## Al4Ga2AuLa [No. 123]
HSEsol results
bulk elastic modulus: 94 GPa

## BaSrIr2 [Pmc21]
r2SCAN results
mean interatomic distance between strontium and its 13 nearest neighbouring atoms: 3.636 angstrom